Calculated properties

P vacancy in BeCdSi2P4 (I-4) was studied in DD-RSH-CAM, where its ε(0/+) − Ev equals 0.69 eV, its donor ionization energy (0/+) equals 1.40 eV, its acceptor ionization energy (-/0) equals 1.24 eV and its Ec − ε(-/0) equals 0.85 eV.

Within r²SCAN, a (201) slab of bixbyite lanthanum sesquioxide (terminated by La over La and 2 O) is found to have a change in distance of the outermost La atoms from the slab midplane on relaxation of -0.15 Å.

Within r2SCAN+rVV10, the (10-11) surface of Pr3TiSb5 (P63/mcm) (ending in half a plane of PrSb over Sb) is found to have a change in distance of the outermost Sb atoms from the slab midplane on relaxation of 0.03 Å and a change in distance of the outermost Pr atoms from the slab midplane on relaxation of -0.31 Å.

Within HSE06, a (010) slab of orthorhombic RbLi6B2O6F (Pnma) (terminated by Li over O, from the bulk band edges) is found to have an ionization potential (IP) of 6.06 eV.

Within r2SCAN with HSE06 band edges, H in an interstitial position in monoclinic strontium thiocyanate (Sr(SCN)2) (C2/c) is found to have an unpaired-spin count for q = +1 of 0.00, an unpaired-spin count for q = 0 of 1 and an unpaired-spin count for q = -1 of 0.00.

A Zn-on-Mg substitution in kieserite (MgSO4·H2O) (in the growth that favours it most) was studied in r2SCAN with HSE06 band edges, where its formation energy at the VBM for charge state 0 equals 0.10 eV, its formation energy at the VBM for charge state -1 equals 7.55 eV and its formation energy at the VBM for charge state -2 equals 14.31 eV.

Within HSE06, PtTiS4 (P2/m) is found to have a calculated 1L band gap of 1.32 eV.

Within r2SCAN+rVV10 with HSE06 band edges, a C-on-P substitution in hexagonal CaSrP2 (P-62m) (site 4h at 1/3 2/3 0.31) is found to have an unpaired-spin count for q = +1 of 2, an unpaired-spin count for q = 0 of 1 and an unpaired-spin count for q = -1 of 0.00.

A Ho-on-Sc substitution in monoclinic Ga3ScN4 (Cm) was studied in HSE06 (remark: 4f levels left out), where its ε(0/+) − Ev equals 0.14 eV and its donor ionization energy (0/+) equals 3.25 eV.

Within r²SCAN, a (100) slab of cubic OsCaBa2O6 (Fm-3m) (terminated by O over 2 Ba and, on the other side, terminated by CaOsO4 over O) is found to have an average surface energy of the two slab faces of 1.09 J m⁻² and a mean tensile surface stress averaged over in-plane directions of 1.3 N/m.

A Bi antisite on the Ga site in orthorhombic GaBi3S6 (Cmc2_1) was studied in DD-RSH-CAM (remark: further charges may be stable), where its ε(+/2+) − Ev equals 0.68 eV, its Ec − ε(+/2+) equals 1.44 eV, its ε(0/+) − Ev equals 0.68 eV and its donor ionization energy (0/+) equals 1.44 eV.

An As interstitial in orthorhombic Mg2AsN3 (Cmc2_1) was studied in r2SCAN with HSE06 band edges (remark: further charges may be stable), where its ε(+/3+) − Ev equals 1.70 eV, its Ec − ε(+/3+) equals 2.40 eV, its ε(-/+) − Ev equals 2.57 eV and its Ec − ε(-/+) equals 1.53 eV.